Computed values

When the Y-Sc-Cu compound YScCu2 (space group Fm-3m) is calculated with PBEsol, the DOS near E_F (about ±0.2 eV) is 0.627 states/eV per atom, the average electron speed at the Fermi level is 4.570 10⁵ m/s, the isotropically averaged Drude plasma energy is 4.983 eV and the ρ_0λ averaged over transport directions is 10.52 10⁻¹⁶ Ω m².
When the Y-Zr compound YZr3 (space group P63/mmc) is calculated with HISS, the DOS near E_F (about ±0.2 eV) is 0.611 states/eV per atom.
When the Y-Sc-Cu compound Y3ScCu4 (space group P4/mmm) is calculated with HSE06, the DOS near E_F (about ±0.2 eV) is 0.491 states/eV per atom.
We ran AM05 on the cerium palladium phosphide CePdP (space group P63/mmc) and found that its DOS near E_F (about ±0.2 eV) is 2.845 states/eV per atom, its DOS spin polarization near E_F is 75.26 % and its highest spin moment of any atom is 0.746 Bohr magnetons.
We ran HSE06 on YHf2N3 (space group P-3m1) (-1% uniaxial strain along [0001]) and found that its DOS near E_F (about ±0.2 eV) is 0.208 states/eV per atom, its strain-induced change in total energy is 1.632 meV/atom and its longitudinal stress in uniaxial tension (+) or compression (−) is -4.112 GPa.
When SrMg4Sc (space group F-43m) (+0.8% uniaxial strain along [110]) is calculated with r²SCAN+D3(BJ), the DOS near E_F (about ±0.2 eV) is 0.729 states/eV per atom, the strain-induced change in total energy is 0.321 meV/atom and the longitudinal stress in uniaxial tension (+) or compression (−) is 0.478 GPa.
We ran LDA on Ga4N3As (space group Pmm2) and found that its DOS near E_F (about ±0.2 eV) is 0.094 states/eV per atom.
When the Ta-Cr compound Ta4Cr (space group R-3m) is calculated with r²SCAN+rVV10, the DOS near E_F (about ±0.2 eV) is 1.050 states/eV per atom.
When the Y-Ru-Pd compound Y4Ru3Pd (space group P4/mmm) is calculated with HISS, the DOS near E_F (about ±0.2 eV) is 0.455 states/eV per atom.
When the Ni-Cu-Al compound NiCuAl (space group Imma) (using the TiCuAl cell parameters) is calculated with HSE06, the DOS near E_F (about ±0.2 eV) is 0.347 states/eV per atom.
We ran r²SCAN+SOC on the Ta-Pt compound Ta7Pt (space group I4/mmm) and found that its DOS near E_F (about ±0.2 eV) is 0.675 states/eV per atom.
We ran PBEsol on the Ni-In compound Ni2In (space group Fd-3m) and found that its DOS near E_F (about ±0.2 eV) is 1.277 states/eV per atom, its modulus of rigidity (Hill average) is 34.89 GPa, its Hill-averaged Young's modulus is 97.49 GPa, its second-order elastic constant C11 is 199.1 GPa, its second-order elastic constant C12 is 136.8 GPa and its second-order elastic constant C44 is 37.64 GPa.
When the Ti-Bi compound Ti2Bi (space group I4/mmm) is calculated with HSE06, the DOS near E_F (about ±0.2 eV) is 0.692 states/eV per atom.
When the sodium molybdenum bromide Na2MoBr6 (space group R-3) (uniaxial strain ε = -3% along [11-20]) is calculated with SOGGA, the DOS near E_F (about ±0.2 eV) is 0.607 states/eV per atom, the DOS spin polarization near E_F is 100 % and the highest spin moment of any atom is 1.692 Bohr magnetons.
When RuO2 (space group P42/mnm) (+1% biaxial strain in the (110) plane) is calculated with PBEsol, the DOS near E_F (about ±0.2 eV) is 0.587 states/eV per atom, the isotropically averaged Drude plasma energy is 3.553 eV, the ρ_0λ averaged over transport directions is 12.06 10⁻¹⁶ Ω m², the strain-induced change in total energy is 4.357 meV/atom and the mean in-plane stress σ_∥ (positive = tensile) is 6.673 GPa. When unstrained RuO2 (P42/mnm) is measured, the plasma energy is 5.22 eV (Drude term of Drude-Lorentz fit, bulk).
We ran BEEF-vdW on Zr5Mo (space group Cmmm) and found that its DOS near E_F (about ±0.2 eV) is 1.295 states/eV per atom.
When the Ti-Ni-Ga compound TiNi4Ga (space group Cmmm) is calculated with r²SCAN, the DOS near E_F (about ±0.2 eV) is 0.751 states/eV per atom, the isotropically averaged Drude plasma energy is 4.385 eV and the ρ_0λ averaged over transport directions is 9.300 10⁻¹⁶ Ω m².
When the Ca-Ag-In compound CaAg2In (space group Fm-3m) is calculated with LDA, the DOS near E_F (about ±0.2 eV) is 0.426 states/eV per atom and the average electron speed at the Fermi level is 7.947 10⁵ m/s.
When Ti4CSb2N (space group P-3m1) is calculated with mBEEF, the DOS near E_F (about ±0.2 eV) is 0.568 states/eV per atom.
We ran PBEsol on MgGeN2 (space group P63/mmc) (using the FeGeN2 cell parameters) and found that its DOS near E_F (about ±0.2 eV) is 0.636 states/eV per atom.
We ran r²SCAN on the Ba-Cu-Ag compound Ba2CuAg (space group R3m) and found that its DOS near E_F (about ±0.2 eV) is 0.683 states/eV per atom, its average electron speed at the Fermi level is 3.678 10⁵ m/s, its isotropically averaged Drude plasma energy is 2.654 eV, its basal-plane Drude plasma energy ħω_p is 2.619 eV, its unscreened plasma frequency along c is 2.722 eV and its ρ_0λ averaged over transport directions is 36.72 10⁻¹⁶ Ω m².
We ran vdW-DF3-opt2 on the indium gallium telluride InGaTe (space group P3m1) (uniaxial strain ε = -1% along [0001]) and found that its DOS near E_F (about ±0.2 eV) is 0.250 states/eV per atom and its average electron speed at the Fermi level is 7.063 10⁵ m/s.
We ran LDA on the Ti-Ag-Pd-Ga compound Ti2AgPdGa2 (space group P-6m2) (at p = 12 GPa) and found that its DOS near E_F (about ±0.2 eV) is 0.651 states/eV per atom.
We ran HSE12s on GeSi2C2Sn (space group P3m1) (+3.6% shear strain between [1-100] and [11-20]) and found that its DOS near E_F (about ±0.2 eV) is 0.097 states/eV per atom.